formula & space group & system & method & remark & result \\
\hline
MnZn2Ga2P4 & R3m & - & r²SCAN+rVV10 & - & net magnetic moment 0.00 μB/atom \\
Y2Zn2Se5 & P-4m2 & - & r²SCAN+rVV10 & - & density 5.41 g/cm³; energy above competing phases 23 meV/atom; cohesive energy 4.40 eV/atom \\
SrLuYO₄ & P6̄ & - & DFT-r2SCAN & - & density 6.84 g/cm³; cohesive energy 6.67 eV/atom \\
IrO₃ & R3̄c & - & r²SCAN+rVV10 & - & net magnetic moment 0.00 μB/atom \\
GaSi5 & P-3m1 & - & DFT-r2SCAN & - & formation energy 0.03 eV/atom \\
(NO₂)Zr₂(PO₄)F₆ & I4₁md & - & HSEsol & - & volume 21.2 Å³/atom \\
FeCr₂TiTe₆ & P3̄1m & - & DFT-r2SCAN & the magnetic order is undecided & largest atomic moment 3.33 μB; magnetisation 0.10 T; size of the spin polarisation at Fermi level 71 %; lead of parallel spins over the best other order -31 meV per magnetic atom \\
WOI₂ & Cmce & - & r²SCAN+rVV10 & - & volume 31.1 Å³/atom \\
LaGaTeO₆ & P3̄1c & - & DFT-r2SCAN & - & calculated least direct gap 4.24 eV \\
ZrFe₃Co₈Al₄ & Pm3̄m & - & DFT-r2SCAN & - & net magnetic moment 1.00 μB/atom \\
ZnSn₃Sb₂ & Pmma & (012) facet & r²SCAN+rVV10 & - & surface energy 0.65 J/m2 \\
2H-NbSe₂ & P6₃/mmc & (0001) facet & r²SCAN+rVV10 & - & surface energy 0.19 J/m2 \\